According to r2SCAN+rVV10 with HSE06 band edges, C2/m HgCdO2(11-1) on P21/c SrNb2O6(011) has a valence offset (film less substrate) of 0.49 eV and a conduction offset (film less substrate) of -2.17 eV. According to r2SCAN+rVV10 with HSE06 band edges, a MgGeAs2(001)/AlInAs2(001) [zincblende (100)] stack (remark: not checked against measurements) has a valence offset (film less substrate) of 0.04 eV and a conduction offset (film less substrate) of 0.15 eV. At the r2SCAN+rVV10 with HSE06 band edges level, a RbSmO2(0001)/GeSb2Te4(0001) stack (remark: 4f levels left out) shows a valence offset (film less substrate) of -0.44 eV. At the r2SCAN+rVV10 with HSE06 band edges level, a SrCO3(100)/CdP2(100) stack shows a valence offset (film less substrate) of -2.82 eV and a conduction offset (film less substrate) of 1.46 eV.